Calculations on K2Sr(O2)2 in I-42d with DFT (r2SCAN) yield a net magnetization of 0.00 μB/atom. With HSEsol, we obtain for kesterite ZnCu2GeTe4 a net magnetization of 0.00 μB/atom. Calculations on GaIr5Sc2B2 in P4/mbm with DFT (PBE) yield a net magnetization of 0.00 μB/atom. Calculations on BaLiN in R-3m with rev-vdW-DF2 yield a net magnetization of 0.00 μB/atom.